When tetragonal GaTiO3F (P42/m) is calculated with r2SCAN, for its lowest face, the surface energy is 0.39 J m-2 and the ionisation potential (IP) of the facet is 8.01 eV.

When tetragonal Ti2CuHg2 (I4/mmm) is calculated with r2SCAN+rVV10, for its lowest face, the surface energy is 0.96 J m-2 and the Φ is 4.22 eV.

When trigonal Sc3Zr6Hg4B16 (P-3m1) is calculated with r2SCAN, for its lowest face, the surface energy is 0.33 J m-2 and the Φ is 4.44 eV.

When tetragonal Ba2Sc4Os2SnGe (P4/nmm) is calculated with r2SCAN, for its lowest face, the surface energy is 0.24 J m-2 and the Φ is 1.65 eV.